[HSE06] orthorhombic HfTiSi2O8 in Immm: calculated largest eigenvalue gap in the neighborhood of the Fermi level = 3.014 eV, calculated gap between the highest occupied and lowest unoccupied levels = 3.014 eV
[r2SCAN] SrBiF5 in C2/c: cell volume per atom = 14.4 Å³ per atom
[HISS+SOC] monoclinic HfZrS2Te2 in P2/m, freestanding sheet, 1 ML: VBM depth below vacuum = 5.14 eV
[r2SCAN] cubic VIrAl2 in Fm-3m: unit-cell parameter a = 6.071 Å
[SCAN+rVV10] monoclinic CdHgZnSe3(010) surface in Cm, film 4.2 angstroms in thickness: VBM depth below vacuum = 5.83 eV
[HSE06] tetragonal Zr2TiNbN4(110) surface in P4mm, film 11.1 angstroms in thickness: WF = 2.37 eV
[r²SCAN+rVV10+SOC] orthorhombic CuSbSnS4 in Imma, neutral interstitial hydrogen atom (H(i)), 28-atom supercell: DOS within ~0.4 eV of EF = 0.182 states/eV per atom
[OFR2] rhombohedral Sc3RhPt3 in R-3 (remark: doubtful: it includes the strain energy of another functional's geometry): enthalpy of formation = -1.12 eV/atom
[HSE12s] monoclinic Co2AgCu2Al5(010) surface in Cm, film 8.0 angstroms in thickness: calculated band-gap energy = 0.00 eV
[PBEsol] tetragonal Zr2N2O(100) surface in I4/mmm, film 8.0 angstroms in thickness: VBM depth below vacuum = 4.77 eV
[r²SCAN+SOC] cubic Y6Pt13Ga4 in Im-3m: DOS within ~0.4 eV of EF = 0.326 states/eV per atom
[r2SCAN] AgNi2AsO6 in R3: largest on-site spin moment = 1.628 μ_B
[PET-MAD-S 1.6 (machine-learned potential)] Ta7NbAu4 in I4mm: cell volume per atom = 17.7 Å³ per atom
[HSE06] tetragonal Cs2RuO2Cl4(101) surface in I4/mmm, film 11.6 angstroms in thickness: nearest-neighbor distance averaged over all atoms = 2.410 Å, height difference between the highest and lowest nuclei in the film = 8.856 Å, minimum interatomic distance = 1.691 Å
[LDA] trigonal silver indium telluride (AgInTe2) in P3m1, (11-20)-oriented surface, film 4.6 angstroms in thickness: electron affinity = 3.96 eV
[MS-B86bl] CaMg5Ga2 in Immm, Ge substituting for Ga, 1 in 6 (remark: doubtful: it includes the strain energy of another functional's geometry): ΔE_sub = -0.27 eV
[LDA] tetragonal Ti2Ni(101) surface in I4/mcm, film 13.2 angstroms in thickness: calculated band-gap energy = 0.00 eV
[GAM] orthorhombic Ir8AgPtCu2 in Imm2: cell volume per atom = 14.5 Å³ per atom
[r2SCAN] tetragonal MgPt2Ga in P4/mmm, neutral platinum vacancy (VPt), 32-atom supercell: DOS within ~0.4 eV of EF = 0.266 states/eV per atom
[PBEsol] tetragonal MnAl3 in P4_2/mnm: enthalpy of formation = -0.20 eV/atom; vs experiment: MnAl3 (phase not stated): formation enthalpy -15.3 kcal/mol, or -0.166 eV/atom (298 K)
[PBEsol] PdNiAu6 in I4/mmm, (100) surface, 10.1 Å film (remark: doubtful): DOS within ~0.2 eV of EF = 0.655 states/eV per atom
[r2SCAN] rhombohedral Ba2La2ZnW2O12 in R-3, neutral lanthanum self-interstitial (La(i)), 38-atom supercell: total magnetic moment per cell = 1 μ_B, largest on-site spin moment = 0.235 μ_B
[HSE12] tetragonal magnesium sulfide (MgS) in P4_2/mnm, (101)-oriented surface, film 10.5 angstroms in thickness (remark: doubtful: it includes the strain energy of another functional's geometry): γ_surf = 0.63 J m-2
[WC] tetragonal NbPd9Al2 in P4/mmm, neutral palladium vacancy (VPd) (site 2 of 4), 48-atom cell, μi = μi(pure element) (remark: doubtful: it includes the strain energy of another functional's geometry): defect formation enthalpy ΔHf = 1.92 eV